## an N dangling bond (backed by two Si) with added H near the interface of Si3N4 on the polar faces of Al0.25Ga0.75N, 1.8 Å into the amorphous Si3N4 from interface 2, the N face, (000-1), of Al0.25Ga0.75N against Si3N4
HISS results
remark: one site in one model; a lower structure may be missing; not checked against measurements
passivation reaction energy relative to H2 molecules, with the Fermi level at Al0.25Ga0.75N midgap (negative if exothermic): -2.31 eV